1. chalcopyrite CdSnP2 (I-42d): the relaxation of a second structure type (r2SCAN) Eg (DFT, α-NaFeO2 structure type) 0.00 eV